Simulation summary

wurtzite Zn0.67Mg0.33O with Sr on 16.7% of the cation sites (stress-free, one quasi-random Zn24Mg16Sr8O48 cell) was studied in DFT-LDA (remark: not checked against measurements), where its ε_11^S (static, ⊥ c) equals 8.29 and its κ_33 (static, fixed strain) equals 9.18.
The recoil ejection of Cl from the surface of SiO2(0001) (α-quartz) with 9.7 geminal silanols/nm², post-modified with 4.2 HCl/nm² (kick along the outward normal to the Cl atom, which has no covalent bonds to the surface and lies 1.03 Å below the highest atom, 1.44 nm² cell at 0 K) was studied in HSE06 on r2SCAN geometries (remark: not checked against measurements; it's an ion on the surface but leaves neutral, so this includes moving an electron), where its E_removal (neutral Cl to infinite separation, unrelaxed) equals 5.63 eV.
the aqueous conversion of [Co(NH2OH)3(H2O)3]²⁺ (octahedral, quartet, ligand bound by 1 O on N and 2 amine N, protonated at O on N ×2 and amine N) to [Co(NH2OH)3(H2O)3]²⁺ (octahedral, quartet, ligand bound by 2 O on N and 1 amine N, protonated at O on N and amine N ×2) (ligand, in any protonation state: hydroxylamine) was studied in ωB97M-V/SMD//B3LYP-D4 with 12 explicit outer waters and a learned potential's vibrations (remark: not checked against measurements; unsure by about 10 kJ/mol), where its ΔG° at 25 °C equals 11.0 kJ/mol.
Within DFT-LDA, cubic rocksalt (B1) ZnO with 8.33% manganese substitution on the cation sublattice (stress-free, one quasi-random Zn44Mn4O48 cell) (remark: the same calculation in r2SCAN+rVV10 missed its lab check; a structure has almost no gap, so the k-mesh may be too coarse) is found to have an energy relative to the wurtzite-type (B4) structure of 202.6 meV per formula unit.
Within LAK on r2SCAN geometries, a Zn atom (bonded to 4 O; 2.49 Å from the defect) at two interstitial H from a split H2 (charge 0; as one H on metal and a hydroxyl; the metals nearest to either H are Zn at 1.6 Å, Zn at 1.7 Å, Zn at 2.5 Å, Zn at 2.5 Å and In at 2.7 Å) in a-In-Zn-O (cation ratio In:Zn = 1:3) (remark: such values missed their lab check; a learned potential made the glass; includes a lasting rearrangement of the glass) is found to have a ⁶⁷Zn C_Q of -15.2 MHz.
The etch step HBr(g) → Br (on 1 Al) + H (on 1 O) (HBr splitting its H-Br bond, starting over Al and O) on hydroxylated α-Al2O3(1-102) with 4.1 μ1-OH and 4.1 μ-OH per nm² (1.22 nm² cell) was studied in r2SCAN+rVV10, where its zero-point term in the energy of reaction, referenced to the separated reactants equals 0.15 eV.
Within binary-encounter-Bethe (BEB) theory on G0W0 levels//ωB97X-D3(BJ), gaseous Ga(acac)3 (name: tris(acetylacetonato)gallium) (remark: this method missed its lab check) is found to have a maximum total EI cross section of 51.4 Å².
Within HISS, copper on the gallium site with added hydrogen near the interface of a-SiO2 on a-InGaZnO4 (2.8 Å into the amorphous InGaZnO4 from interface 1) (remark: one site in one model; a metastable level in HSE06; involves a charge at which the stack's own anions bond to each other; not checked against measurements) is found to have a +2/+1 CTL referenced to the VBM of amorphous InGaZnO4 of 1.79 eV.